r2SCAN+rVV10 run on BiCu3SnS4 [Pm] finished: energy above the convex hull of competing phases = 37 meV per atom, atomization energy per atom = 3.77 eV atom⁻¹, N(EF) = 0.39 per eV per atom